## interstitial oxygen near the interface of SiO2 with Si0.5Ge0.5(001) pseudomorphically strained to Si, distance from interface 2 0.9 Å into Si0.5Ge0.5, charge 0 structure bonded to 1 Ge + 1 Si, charge -2 structure bonded to 2 Si
TASK results
remark: one site in one model; shallow levels aren't counted
stable charge across the gap of Si0.5Ge0.5: 0.00 e